compound  case  theory  remark  result
the reaction CH3N* → CH2N* + H* on Al-terminated NiAl(100)  -  optB88-vdW//rev-vdW-DF2  the same calculation in rev-vdW-DF2 missed its lab check  activation barrier from the adsorbed reactant 0.41 eV
the reactant complex of the gas-phase abstraction Co(Me-amd)2 + OH → Co(CH3NC(CH3)NCH2)(Me-amd) + H2O  triplet; Me-amd: N,N'-dimethylacetamidinate  PW6B95-D3(BJ)//ωB97X-D3(BJ) (ωB97X-V for some structures)  not checked against measurements  enthalpy at 298 K relative to the separated reactants -181.5 kJ/mol
In-Ga-Zn oxide (amorphous, 3:1:1 metal atomic ratio)  O atom (bonded to 3 In and 1 Zn; 3.96 Å from the defect) at an O vacancy with one H 3.9 Å away (charge +1; as H on metal; the missing O was bonded to 1 In and 3 Zn; the metals nearest to the vacant site are Zn at 2.0 Å, Zn at 2.1 Å, Zn at 2.4 Å, In at 2.5 Å and In at 3.0 Å)  LAK on r2SCAN geometries  such values missed their lab check; a learned potential made the glass  quadrupole coupling C_Q of ¹⁷O -2.12 MHz
In-Ga-Zn oxide (amorphous, 1:1:4 metal atomic ratio)  O atom (bonded to 2 Ga and 1 Zn; to 2 Ga and 2 Zn without the defect; 3.51 Å from the defect) at interstitial H (charge +1; as a hydroxyl; nearest metals Zn at 2.4 Å, Zn at 2.4 Å, Zn at 2.4 Å, Zn at 2.6 Å and In at 2.7 Å)  DFT-r2SCAN  not checked against measurements; a learned potential made the glass; includes a lasting rearrangement of the glass; without the cell's charged background, about 0.2 eV higher per unit of positive charge; with the core hole its sign may differ  initial-state O 1s binding-energy shift (relative to its element's mean in the defect-free film) 0.35 eV; initial-state O 1s binding-energy shift (relative to the same atom without the defect) 0.42 eV
In2O3 in non-crystalline form  reaction In-O + H2 → In-H + H-O of one molecule with one In-O bond, site: 2.23 Å In–O bond (typical), attacked In CN 6 (O), leaving O with 4 In neighbours at 101°, 103° and 114° to the bond, end point of the reaction  r2SCAN+rVV10  a learned potential made the glass; other bonds change too; reducing the cations instead may be far more favourable  Bader charge of the attacked In 1.81 e; Bader charge of the leaving O -1.26 e; Bader charge of the molecule's attacking H -0.37 e; Bader charge of the transferred H 0.56 e
clean Si(001)-2×1  band of the O-H stretch of OH bonded to Si (one mode per cell) at the reacting site after the step H2O(g) → OH* + H* (at the two atoms of one dimer (bare Si and bare Ge)), 2.4 nm² cell  r2SCAN+rVV10  the product may have lower forms  harmonic wavenumber 3795 cm-1; anharmonic wavenumber (Morse estimate) 3605 cm-1; harmonic wavenumber with D in place of H 2763 cm-1
otherwise unpassivated Ge(001)-(2×1)  reaction AsH* → As* + H* (decomposition of an adsorbed fragment; the group's H moves to a surface Ge atom that is two bonds from its site) bridging the two atoms of one dimer (Ge and Ge), A = 2.56 nm² per surface cell  r2SCAN+rVV10  this method missed its lab check on barriers  activation barrier 1.05 eV; reverse barrier 0.56 eV
a shorted capacitor of polar (Pca21) Hf0.5Zr0.5O2 (001) between Ti-ended TiN(111) electrodes  8 cation planes thick, ordered alloy, rock-salt TiN strained to fit the film, abrupt single-domain model, polarization counted from cubic fluorite, with 1/2 H added for each outermost cation at its top interface  PBEsol on r2SCAN+rVV10 geometries  not checked against measurements  difference between the polarities in the two interfaces' mean electron barrier (polarized up minus down) 0.46 eV; energy difference between the polarities (polarized up minus down) 0.08 J/m²